compound	case	functional	remark	substrate deformation energy E_def,sub [eV]	adsorbate deformation energy [eV]	adsorbate-slab interaction energy, excluding deformation energies [eV]	nonlocal dispersion contribution to the adsorption energy [eV]	zero-point vibrational energy difference upon adsorption [eV]	highest harmonic wavenumber of the adsorbate [1/cm]
F2 adsorbed on fluorinated rutile TiO2(110), with 5.2 terminal F and 5.2 bridging F per nm²	coverage 0.87 per nm², intact	r2SCAN+rVV10	the surface is metastable, as it has a lower form; at best metastable, as a reacted form is lower in r2SCAN+rVV10	0.00	0.00	-0.16	-0.09	0.02	1035